Calculated properties

SrCo2Ga2 (I4/mmm) by r2SCAN meta-GGA -> elastic shear modulus 37.0 GPa, Young's modulus 90.8 GPa, Poisson ratio 0.23, ρ_calc 6.23 g cm⁻³, bulk modulus 54.1 GPa, elastic anisotropy index Aᵁ 0.84
La3Pt13B2 (P6/mmm) by r2SCAN meta-GGA -> CIE 1976 lightness 82, color coordinate a* 0.00, CIE b* 4, CIELAB chroma C* 4
BiNi2BP2O10 (P2_1/m) by r2SCAN+U -> EFG tensor eigenvalue V_zz for Bi -66.6 ×10²¹ V/m², bismuth electric field gradient (EFG) asymmetry parameter 0.38, Bi quadrupolar coupling magnitude 679 MHz, highest ν_NQR(Bi) 112 MHz, EFG tensor eigenvalue V_zz for Ni 3.96 ×10²¹ V/m², nickel electric field gradient (EFG) asymmetry parameter 0.93
CaCu6Ge2 (P4/mmm) by r2SCAN meta-GGA -> volume 14.7 Å3/atom